Calculated properties

| crystal | case | functional | remark | core-level Zr 3d5/2 binding-energy shift (relative to the substrate's own line) [eV] |
|---|---|---|---|---|
| hydroxylated (-111) surface of monoclinic ZrO2 with 4.5 bridging OH groups per nm² | surface Zr atom (bonded to 6 O, and to B of the adsorbate; 1.5 Å below the adsorbate-free surface's top heavy atom) beside reacted B2H6 (rearranged), 0.75 nm⁻² coverage | PBEsol ΔSCF on r²SCAN+rVV10 geometries | its lab check passed, but had no case like this; other products may be lower; less sure for a transition metal in a compound | 0.27 |